Computed values

## CaZr(BO3)2 (calcium zirconium borate) [R-3, rhombohedral]
PBE0 results
calculated bandgap energy: 7.12 eV

## Ca2CuZn2P3 [P63/mmc, hexagonal]
DD-r2SCANH with spin-orbit coupling results
calculated bandgap energy: 0.89 eV